At the DFT (PBEsol) level, orthorhombic In5AlP3Sb3 (space group Amm2, no. 38) shows a frequency of the lowest Γ-point optical mode (negative values denote imaginary frequencies) of 19.48 1/cm.

At the DFT (LDA) level, tetragonal intermetallic Ti2InAl (space group P4/mmm, no. 123) ((100) biaxial strain, ε∥ = +1.6%, ε⊥ = 0) shows a mean density of states in a window of roughly ±0.2 eV centred on EF of 0.827 states/eV per atom, a ⟨vF⟩ of 3.138 10⁵ m/s, a ΔE vs. the undeformed cell of 7.438 meV per atom and a mean in-plane stress (negative in compression) of 4.269 GPa.

According to PBEsol+DMFT, orthorhombic intermetallic Mn3PtNi2 (space group Pmma, no. 51) has a largest persistent d-electron local moment in the paramagnet of 3.728 μ_B and a highest instantaneous on-site magnetic moment of the d electrons of 3.855 μ_B.

At the DFT (r2SCAN) level, trigonal iridium germanide IrGe4 (space group P3121, no. 152) (under biaxial strain of -4.5% in the (0001) plane) shows a mean density of states in a window of roughly ±0.4 eV centred on EF of 0.229 states/eV per atom, a ΔE vs. the undeformed cell of 59.14 meV per atom and a mean in-plane stress (negative in compression) of -12.83 GPa.

According to DFT (LDA), orthorhombic vanadium oxide V4O9 (space group Pnma, no. 62) (uniaxial [010] strain of +1%) has a mean density of states in a window of roughly ±0.4 eV centred on EF of 0.306 states/eV per atom, a degree of spin polarisation around EF of 37.76 % and a largest single-site spin moment (m_max) of 0.942 μ_B.

According to GLLB-SC, SiSeO (space group P31) has an electron effective mass of 0.48 m_0.

According to PET-OMat-S (machine-learned potential), monoclinic hafnium titanium tungsten carbide HfTiW2C3 (space group Cm, no. 8) has a G_VRH of 150.4 GPa, a VRH-averaged elastic modulus E of 373.5 GPa, a νH of 0.242, an aggregate compressional wave velocity VP of 5.972 km/s, a S-wave velocity of the polycrystalline material of 3.486 km/s and a Debye temperature ΘD from the average sound velocity of 501.7 K.

According to DFT (r2SCAN), PdPtSi2 (space group P4mm) (-1% uniaxial strain along [100]) has a volume of 14.3 Å^3/atom.

At the hybrid DFT (HSE06) level, orthorhombic scandium disilicide (space group Cmcm, no. 63) (+3% shear deformation between [010] and [100]) shows a calculated band gap of 0.00 eV.

At the MACE-MPA-0 (machine-learned potential) level, tetragonal intermetallic Ti2NbAl (space group P4/mmm, no. 123) (using the Ti2MoAl cell parameters) shows a C44 of 82.59 GPa, a νH of 0.389, an aggregate compressional wave velocity VP of 6.005 km/s, a S-wave velocity of the polycrystalline material of 2.558 km/s and a Debye temperature ΘD from the average sound velocity of 339.4 K.

At the PET-MAD-S 1.6 (machine-learned potential) level, WTeO6 (space group Cmmm) (+0.8% biaxial strain in the (100) plane) shows a volume of 14.9 Å^3/atom.

At the DFT (PBEsol) level, tetragonal intermetallic Mn4CoIr3 (space group I4/mmm, no. 139) shows a crystallographic density Dx of 13.69 g/cm^3, an avg. NN distance rNN of 2.550 Å, a length of lattice vector a of 4.178 Å, a c lattice constant of 11.89 Å and an average Co-site bond length (8 nearest neighbors) of 2.539 Å.

According to DFT (r2SCAN), cubic intermetallic MoNi7 (space group Fm-3m, no. 225) has a magnetic moment per atom of 0.28 μ_B/atom.

According to AFQMC, rhombohedral lithium magnesium zinc nitride Li2MgZnN2 (space group R3m, no. 160) has a cohesion energy of 3.256 eV atom⁻¹.

At the PET-MAD-S 1.6+D3(BJ) (machine-learned potential) level, rhombohedral potassium hexafluoroaluminate (space group R-3, no. 148) shows a ΔHf of -3.49 eV atom⁻¹. Experimentally, K3AlF6 (I41/a) has a formation enthalpy of -3358.1 kJ/mol.

According to DFT (PBEsol), orthorhombic intermetallic TaRh (space group Cmmm, no. 65) (remark: without LO-TO splitting) has a highest phonon wavenumber at q = 0 (without LO–TO splitting) of 216 1/cm.